r²SCAN+rVV10 run on AlEt3 adsorbed on hydroxylated β-Ga2O3(010), with 5.8 terminal OH and 5.8 bridging OH per nm², non-dissociative adsorption, θ = 0.73 nm⁻² (remark: not checked against measurements; counts from the monomer, though the vapour can be largely dimers) finished: ΔE_ads (negative means binding) = -1.79 eV